DFT results

Task: estimate the r2SCAN ΔSCF result for an O atom (of a hydroxyl; neighbours In at 2.17 Å (which has 6 O), In at 2.19 Å (5 O); H at 0.981 Å; 0.98 Å from the defect) at interstitial H (charge -1; as a hydroxyl; nearest metals In at 2.6 Å, In at 2.7 Å, In at 3.0 Å, In at 3.0 Å and In at 3.1 Å) in a-In–Ga–Zn–O with cation ratio In:Ga:Zn = 3:1:2 (remark: a learned potential made the glass; the structure isn't a minimum in HSE06; it may ionize in a larger cell; metals trap two of the electrons, and in HSE06 such forms are almost never as stable as charge +1; includes a lasting rearrangement of the glass; without the cell's charged background, about 0.2 eV higher per unit of positive charge).
Answer: O 1s core-level binding energy shift relative to the O average in the defect-free film 1.06 eV

Q: What does PBEsol ΔSCF on r2SCAN geometries give for a pair made of O incorporated on the N sublattice and O incorporated on the N sublattice in w-aluminum nitride (charge 0, atom: O with 3 Al at 1.80 to 1.82 Å, part of the defect) (remark: such values missed their lab check)?
A: The O 1s binding energy minus that of oxygen substituting for nitrogen in charge state +1 is -2.31 eV.

Task: estimate the HSE06 ΔSCF on r2SCAN geometries result for an O atom (of a hydroxyl; neighbours Ga at 1.97 Å (which has 4 O), In at 2.24 Å (5 O), Zn at 2.31 Å (5 O); H at 0.966 Å; 0.97 Å from the defect) at interstitial H (charge +1; as a hydroxyl; nearest metals Ga at 2.4 Å, In at 2.6 Å, Zn at 2.8 Å, Ga at 3.2 Å and Zn at 3.3 Å) in amorphous InGaZnO4 of low density (4.75 g/cm³) (remark: a learned potential made the glass; without the cell's charged background, about 0.2 eV higher per unit of positive charge).
Answer: O 1s core-level binding energy shift relative to the O average in the defect-free film 1.92 eV

Q: What does r2SCAN ΔSCF give for an O atom (neighbours Ga at 1.87 Å (which has 4 O), Ga at 1.90 Å (5 O), Zn at 1.96 Å (4 O)) in amorphous Ga-Zn-O with Ga:Zn = 1:1 (melt-quench model no. 2, without defects) (remark: not checked against measurements; a learned potential made the glass)?
A: The O 1s core-level binding energy shift relative to the O average in the defect-free film is -0.47 eV.

Q: What does PBEsol ΔSCF on HSE06 geometries give for an O atom (bonded to 1 H at 0.98 Å and 2 Al at 1.77 to 1.92 Å; bonded to the added H; 2.6 Å into the amorphous Al2O3 from the interface) at interstitial H (charge +1; 1.6 Å into the amorphous Al2O3 from the interface) in a stack of amorphous Al2O3 with an amorphous ZrO2 overlayer (remark: atoms' shifts narrowly missed their lab check; one small model of the interface; includes this model's interface dipole)?
A: The O 1s chemical shift from the average binding energy in the bulk-like region of the amorphous ZrO2 in the absence of the defect is 2.60 eV, the oxygen 1s chemical shift excluding final-state screening, referred to the average photoemission line inside the amorphous ZrO2 film without the defect is 1.08 eV and the final-state contribution to the O 1s core-level shift relative to the mean line inside defect-free amorphous ZrO2 is 1.52 eV.

Q: What does HSE06 ΔSCF on r2SCAN+rVV10 geometries give for an O atom (in H3O3Si; bonded to 2 O) of the adsorbed product of the step O-SiH3* + O3 → O-SiH2(OOOH)* (earlier: SiH3(NiPr2) binds at O-H and loses NiPr2 as HNiPr2) on (101) face of alpha-cristobalite SiO2 carrying 4.9 hydroxyls per square nanometre as single silanols (0.61 nm⁻² coverage) (remark: not checked against measurements; the product may have lower forms; less sure, as electrons probably drifted into a level that the hole pulls down)?
A: The core-level O 1s binding-energy shift (relative to O bonded to 2 O in gaseous O3) is -6.35 eV.

Q: What does LAK ΔSCF on r2SCAN geometries give for an O atom (neighbours Zn at 1.91 Å (which has 4 O), Zn at 1.95 Å (3 O), Zn at 1.98 Å (4 O), In at 2.15 Å (6 O); 2.37 Å from the defect) at an O vacancy holding one H (charge -1; as H on metal; the missing O was bonded to 2 In and 2 Zn; nearest metals Zn at 1.9 Å, Zn at 2.0 Å, In at 2.2 Å, In at 2.4 Å and Zn at 3.3 Å) in amorphous In-Zn oxide (In:Zn = 1:2) (remark: not checked against measurements; a learned potential made the glass; it may ionize in a larger cell; metals trap two of the electrons, and in HSE06 such forms are almost never as stable as charge +1; without the cell's charged background, about 0.2 eV higher per unit of positive charge)?
A: The O 1s core-level binding energy shift relative to the O average in the defect-free film is 0.34 eV.

Q: What does r2SCAN ΔSCF give for an O atom (neighbours In at 2.12 Å (which has 6 O), In at 2.19 Å (6 O), In at 2.22 Å (6 O), In at 2.30 Å (6 O); 2.67 Å from the defect) at interstitial H (charge -1; as H on metal; nearest metals In at 1.8 Å, In at 2.0 Å, In at 2.2 Å, In at 3.0 Å and In at 3.4 Å) in amorphous In2O3 (remark: not checked against measurements; a learned potential made the glass; usually not the lowest form at this charge; includes a lasting rearrangement of the glass; without the cell's charged background, about 0.2 eV higher per unit of positive charge)?
A: The O 1s core-level binding energy shift relative to the O average in the defect-free film is -0.17 eV.

Task: estimate the HSE06 ΔSCF on r2SCAN+rVV10 geometries result for an O atom (in OH; bonded to H, and to Hf of the surface; accepting an H bond from O) of reacted H2O (split into OH (on Hf) and H (on O)) on bare m-HfO2(-111) surface (0.76 nm⁻² coverage) (remark: not checked against measurements; other products may be lower).
Answer: O 1s binding energy shift relative to O bonded to 2 H in gas-phase H2O -3.83 eV

Q: What does r2SCAN ΔSCF give for the O atom (of those within 4 Å) whose 1s level changes most at interstitial H (charge -1) in a-In–Ga–Zn–O with cation ratio In:Ga:Zn = 2:2:1 (remark: not checked against measurements; a learned potential made the glass; without the cell's charged background, about 0.2 eV higher per unit of positive charge; some sites aren't minima in HSE06; some sites include a lasting rearrangement of the glass; most sites probably have a lower form)?
A: The mean O 1s binding energy of 32 sites minus that of all O atoms in the defect-free film is -0.37 eV, the ΔBE(O 1s) relative to the O mean in the defect-free film (min of 32 sites) is -1.00 eV, the highest of 32 site-resolved oxygen 1s binding-energy shifts, with the oxygen mean in the defect-free film taken as zero is 0.81 eV, the chemical shift of the O 1s binding energy with respect to its average in the defect-free film, averaged over the 3 O atoms bound to 2 In and 1 Ga is -0.57 eV, the O 1s core-level shift (CLS) averaged over the 3 sites with 3 In as bonded neighbours and referenced to the mean O binding energy in the defect-free film is -0.61 eV and the chemical shift of the O 1s binding energy with respect to its average in the defect-free film, averaged over the 3 O atoms bound to 3 In and 1 Ga is -0.22 eV.

Task: estimate the PBEsol ΔSCF on r2SCAN geometries result for a pair made of N incorporated on the O sublattice and Sb incorporated on the Sn sublattice in rutile tin dioxide (charge 0, atom: O with 1 Sb at 2.03 Å and 2 Sn at 2.10 to 2.11 Å, 2.0 Å from the defect) (remark: such values missed their lab check).
Answer: change in oxygen 1s binding energy from its perfect-crystal value 0.29 eV

Q: What does PBEsol ΔSCF on r2SCAN+rVV10 geometries give for an O atom (bonded to H and O, and to Ti of the surface) of intact adsorbed H2O2 on pristine TiN(100) (0.86 nm⁻² coverage) (remark: not checked against measurements; at best metastable, as a reacted form is lower)?
A: The ΔBE(O 1s) vs. O bonded to H and O in H2O2(g), adsorbate-free work function added is -4.58 eV.